| compound | symmetry | case | theory | remark | result |
|---|---|---|---|---|---|
| Sb_4 cluster adsorbed on Cu(100) | - | most stable structure located, not reacted with the substrate | RPBE | the same calculation in r2SCAN+rVV10 missed its lab check | per-atom dissociation energy of the supported cluster into isolated adatoms 0.04 eV; E<sub>b</sub>/n relative to isolated gas-phase atoms (positive = bound) 3.06 eV; dissociation energy into adsorbed 2-atom and 2-atom clusters -0.12 eV |
| pristine (10-10) surface of wurtzite ZnO | - | ordered monolayer of the thiol C6HF5S (R-SH → RS* + H*, R = pentafluorophenyl, H* on a surface anion), coverage 2.98 molecules nm⁻², 1 per surface cell | rev-vdW-DF2 | this kind of calculation missed its lab check; such tilts were far too large | angle between the chain axis and the surface normal 43 degrees |
| CHOH* dissociating to CH* + OH* on Al/Cu-terminated θ-CuAl<sub>2</sub> (101) | - | - | harmonic transition-state theory on optB88-vdW//rev-vdW-DF2 | the same calculation in rev-vdW-DF2 missed its lab check on barriers | log10(k<sub>f</sub>/s⁻¹) at 200 °C 10.6; log10(k<sub>f</sub>/s⁻¹) at 300 °C 11.2; log10(k<sub>f</sub>/s⁻¹) at 400 °C 11.5; log10 of the reverse reaction rate per site in s⁻¹ at unit coverages and 300 °C -2.4 |
| 4H-SiC | P6<sub>3</sub>mc | B-on-Si substitution adjacent to a Ge-on-Si substitution (B<sub>Si</sub>–Ge<sub>Si</sub>), 4H polytype, charge 0, spin 1/2, on the hexagonal site of Si and the hexagonal site of Si, about C1 symmetry, nucleus: Si with 4 C at 1.86 to 1.90 Å, 1.86 Å from the atom with the most spin | r²SCAN on HSE06 geometries | the isotropic part lacks core polarization | isotropic ²⁹Si hyperfine parameter A<sub>iso</sub> 27.3 MHz; anisotropic HF interaction constant b for ²⁹Si (defined by A∥ = a + 2b) 0.69 MHz |
| fluorinated α-Al2O3(0001), with 10.2 F per nm² | - | ligand transfer F* + CCl4 → Cl* + CFCl3, which hands Cl to a top Al atom (originally bonded to 2 O and 2 F), 1.37 nm² cell | HSE06-D3(BJ)//r²SCAN+rVV10 | r2SCAN+rVV10 missed its lab check on barriers; the starting site has a lower form | activation energy E<sub>a</sub>, referenced to the adsorbed state 0.51 eV; energy of the TS referenced to the separated reactants 0.11 eV; reverse barrier height referenced to the adsorbed products 0.53 eV; overall energy barrier, desorption included (largest energy rise from any state to any later state) 0.51 eV |
| amorphous In-Zn oxide (In:Zn = 1:1) | - | O atom (bonded to 2 In and 1 Zn; 3.63 Å from the defect) at an O vacancy holding two H (charge 0; as two H on metals; the missing O was bonded to 3 In; nearest metals In at 1.9 Å, In at 2.3 Å, In at 2.4 Å, Zn at 3.2 Å and Zn at 3.3 Å) | LAK on r²SCAN geometries | such values missed their lab check; a learned potential made the glass; includes a lasting rearrangement of the glass | ¹⁷O quadrupolar coupling constant C_Q 3.44 MHz |
| β-Ga<sub>2</sub>O<sub>3</sub> | C2/m | Be-on-Ga substitution adjacent to a F-on-O substitution (Be<sub>Ga</sub>–F<sub>O</sub>), global-minimum configuration found for each charge state | DFT-r2SCAN | the supercell may bias an open shell's anisotropy; not checked against measurements | slope of defect formation energy vs. (001) biaxial tensile strain, charge state +1, Fermi level at VBM 60 meV/%; strain sensitivity of the charged-state formation energy at the VBM, q = +1, uniaxial tensile stress along [100], signed per unit tensile strain 0 meV/% |
| RuSi | Pm-3m | [001] shear on (110) at fixed hydrostatic p = 8 GPa, other σ<sub>ij</sub> relaxed, σ and ε taken with respect to the unsheared state at p | DFT-r2SCAN | past the first instability in r2SCAN | minimum phonon frequency over q-points commensurate with a small supercell at a shear strain of 14% (excluding acoustic modes at Γ, imaginary given as negative) -1.80 THz; minimum phonon frequency over q-points commensurate with a small supercell at a shear strain of 24.5% (excluding acoustic modes at Γ, imaginary given as negative) -4.62 THz |